At the DFT (r2SCAN) level, a NiPtP6(001) slab in C2/m, monoclinic shows a surface energy of 0.81 J/m².

According to r2SCAN+rVV10, CdZn3CrON4 in P1 has a net magnetic moment of 0.00 μB per atom.

At the an estimate of Ce³⁺'s light (r2SCAN+U ΔSCF and a learned potential's force constants, scaled to measurement) level, La2OCl4 in P2_1/m, monoclinic shows an estimated energy of Ce³⁺'s 5d-4f emission of 2.96 eV.

According to r2SCAN+U, Bi2Mg8O11 in P2, monoclinic has a net magnetic moment of 0.00 μB per atom.

At the hybrid DFT (HSE06) level, CdCoS2 in R-3m, rhombohedral shows a calculated band gap of 1.49 eV.

According to DFT (r2SCAN), Hf5FeSb2 in I4/mcm, tetragonal has a bulk modulus of 120 GPa.

At the DFT (r2SCAN) level, MgHf4N5 in I4/m shows an elongation of the equilibrium shape of 1.02, a flatness of the equilibrium shape of 1, a mean surface energy of the equilibrium shape of 1.68 J/m², a formation energy of a 5 nm particle of -1.652 eV per atom and a sphericity of the equilibrium shape of 0.81.

At the r2SCAN+rVV10 level, Ta5Bi2Te2 in P4/mmm shows a net magnetic moment of 0.00 μB per atom.